Calculated properties

formula & space group & case & method & result \\
\hline
beta-lithium aluminium hydride & - & +2% strain along [001], no Poisson relaxation & PBE+D3(BJ) & direction-averaged hole mass m$_h$ (harmonic mean) 4.479 m_0 \\
Zn$_6$Te$_5$S & P31m, trigonal & - & Stillinger-Weber (force field) & VRH shear modulus G 25.11 GPa; VRH-averaged elastic modulus E 66.90 GPa; C$_{11}$ 104.5 GPa; C$_{12}$ 52.23 GPa; C$_{13}$ 45.29 GPa; C$_{33}$ 102.4 GPa \\